With HSE, we obtain for Hf2TiO6 (Pbcn) a calculated Eg^dir of 5.15 eV and a calculated band gap with SOC of 5.12 eV.

When SnS2 (P-3m1) is measured, the smallest direct gap is 2.88 eV (CdI2 type, single crystal, forbidden direct transitions, optical absorption). With HSE, we obtain for 1T-stannic sulfide a calculated Eg^dir of 2.58 eV.